First-principles data

## Zr2CuZn3 in P63/mmc
r²SCAN results
magnetization: 0.30 T
electron spin polarisation at ε_F: 1 %

## CsCoMnCl6 in #5
r²SCAN+U+rVV10 results
m_e* at 6° from the (100) plane normal: 4.6 m_0
conduction-band effective mass at 6° from the c axis: 22 m_0
effective electron mass in the b direction: 38 m_0

## Sr2AgGa3Sn4 in #115
r²SCAN results
mean atoms-in-molecules (AIM) charge on Sr: 1.43 e
mean atoms-in-molecules (AIM) charge on Ag: -0.54 e
mean atoms-in-molecules (AIM) charge on Ga: -0.26 e
mean atoms-in-molecules (AIM) charge on Sn: -0.39 e

## K4PH in C2/c
r²SCAN+rVV10 results
EFG tensor eigenvalue V_zz for P: 2.52 ×10²¹ V/m²
EFG asymmetry parameter η at the P site: 0.34
EFG tensor eigenvalue V_zz for H: 0.02 ×10²¹ V/m²
EFG asymmetry parameter η at the H site: 0.95
H NQCC (absolute value): 0.0014 MHz
highest-frequency H NQR line: 0.0014 MHz

## La4MgIn2 in #166
r²SCAN results
Fermi-level DOS projected onto La 5d orbitals (per eV per La atom): 0.83
Fermi-level DOS projected onto La 4f orbitals (per eV per La atom): 0.053
Fermi-level DOS projected onto In 5s orbitals (per eV per In atom): 0.015
Fermi-level DOS projected onto In 5p orbitals (per eV per In atom): 0.24

## ScNbGe in P4/nmm
r²SCAN results
interband imaginary permittivity ε″ at 3 eV: 19
interband imaginary permittivity ε″ at 5 eV: 9.0

## Cr3Mn in #123
r²SCAN results
enthalpy of formation: 0.03 eV per atom

## C14H9CuN6S in #2
r²SCAN+rVV10 shifted to the HSE06 gap results
refractive index at 589 nm at 23° to the c axis: 1.74
refractive index n at 45° from [010] (λ = 589 nm): 2.14
refractive index for 589 nm light polarised at an angle of 51° to the a-axis: 2.46

## Cs4K2BiAs in P-6m2
r²SCAN with spin–orbit coupling results
SOC-induced valence-band spin splitting: 17 meV
valence-band spin-splitting strength α_v: 0.20 eV Å
spin splitting of the conduction band: 0.00 meV

## BaCaAu4Sn2 in #166
r²SCAN results
cell volume per atom: 24.6 A^3/atom

## RbBi2Br7 in P-1
r²SCAN+rVV10 results
mean atoms-in-molecules (AIM) charge on Rb: 0.89 e
mean atoms-in-molecules (AIM) charge on Bi: 1.50 e
mean atoms-in-molecules (AIM) charge on Br: -0.56 e

## PdGaSn in #62
r²SCAN results
enthalpy of formation: -0.33 eV per atom